Compound  Case  Functional  Remark  Result
Ga2O3 (amorphous)  Ga atom (bonded to 4 O; 3.58 Å from the defect) at interstitial H (charge +1; as a hydroxyl; nearest metals Ga at 2.4 Å, Ga at 2.5 Å, Ga at 2.7 Å, Ga at 3.0 Å and Ga at 3.5 Å)  r2SCAN meta-GGA  such values missed their lab check; a learned potential made the glass; includes a lasting rearrangement of the glass  ⁷¹Ga QCC (C_Q) 15.4 MHz; EFG tensor asymmetry 0.54
a-InGaO (In:Ga = 1:5)  Ga atom (bonded to 6 O; 3.95 Å from the defect) at interstitial H (charge -1; as H on metal; nearest metals Ga at 1.5 Å, In at 2.3 Å, Ga at 2.3 Å, Ga at 3.5 Å and Ga at 3.5 Å)  HSE06 on r2SCAN geometries  such values missed their lab check; a learned potential made the glass; usually not the lowest form at this charge; includes a lasting rearrangement of the glass  ⁷¹Ga QCC (C_Q) 8.3 MHz
a-GaZnO (Ga:Zn = 5:1)  Ga atom (bonded to 4 O; 2.14 Å from the defect) at an O vacancy with one H 2.1 Å away (charge -1; as H on metal; the missing O was bonded to 3 Ga; the metals nearest to the vacant site are Ga at 1.5 Å, Ga at 1.6 Å, Ga at 2.1 Å, Ga at 3.2 Å and Zn at 3.3 Å)  LAK on r2SCAN geometries  such values missed their lab check; a learned potential made the glass; metals trap two of the electrons  ⁷¹Ga QCC (C_Q) 27.8 MHz
amorphous In-Ga-Zn-O (In:Ga:Zn = 2:3:1)  Ga atom (bonded to 4 O; 2.73 Å from the defect) at interstitial H (charge -1; as H on metal; nearest metals Ga at 1.6 Å, Ga at 2.3 Å, Ga at 2.5 Å, Ga at 2.7 Å and Ga at 3.0 Å)  HSE06 on r2SCAN geometries  such values missed their lab check; a learned potential made the glass; usually not the lowest form at this charge; the sign means little, as η is near 1  ⁷¹Ga QCC (C_Q) 21.2 MHz